Calculations on Fe₂NiPd₉ (P4/mmm, no. 123) with r2SCAN yield an a-axis length of 3.853 Å and a c of 11.56 Å.